At the hybrid DFT (HSE06) level, boron substituting for bismuth (B_Bi) in rhombohedral bismuth(III) telluride (space group R-3m, no. 166) shows a distance from the B atom to its nearest neighbour, Te (charge 0) of 2.19 Å and a displacement of the B atom from the lattice site (charge 0) of 1.28 Å.